Computed values

Compound, System, Theory, Remark, Electric quadrupole coupling constant C_Q of the O-17 nucleus [MHz]
a-InGaZnO4, "O atom (bonded to 1 In, 1 Ga and 1 Zn; 2.96 Å from the defect) at interstitial H (charge -1; as a hydroxyl; nearest metals Zn at 2.1 Å, Ga at 2.4 Å, In at 2.5 Å, Zn at 2.6 Å and Zn at 2.7 Å)", LAK on r2SCAN geometries, "such values missed their lab check; a learned potential made the glass; metals trap two of the electrons, and in HSE06 such forms are almost never as stable as charge +1; includes a lasting rearrangement of the glass", 5.63